Simulation summary

compound & theory & remark & result \\
\hline
AlGaAs$_2$ (112) (P$\bar{4}$m2) [zincblende (110)]/AlInP$_2$ (112) (P$\bar{4}$m2) [zincblende (110)], fit 2 & r²SCAN+rVV10 & - & work of separation 1.93 J/m²; shortest distance across 2.36 Å; interface dipole 0.08 eV \\
BaZrO$_3$/SrSnO$_3$ grown on BaSnO$_3$(001) & a dielectric-dependent hybrid + spin-orbit coupling & - & hole barrier from the first layer into the second 0.217 eV; calculated first layer's gap 5.264 eV; calculated second layer's gap 3.928 eV \\
Na (110) (Im$\bar{3}$m)/InGaN$_2$ (110) (Pmc2$_1$) [wurtzite (10-10)] & r²SCAN+rVV10 & this method failed a lab check: work of separation & work of separation 1.33 J/m² \\
WSi2N4 on TiNBr & r²SCAN+rVV10 with HSE06 band edges & unreliable, as it has next to no gap; this method failed a lab check: barrier for holes & hole barrier from the lower sheet into the upper -0.818 eV \\